Computed values

Compound  Symmetry  Method  Average Bader volume per Cs atom [Å3]  Average Bader volume per Na atom [Å3]  Average Bader volume per Ba atom [Å3]  Average Bader volume per Cl atom [Å3]
CsNaBa2Cl6  R3  r2SCAN+rVV10  39.4  10.1  28.0  39.1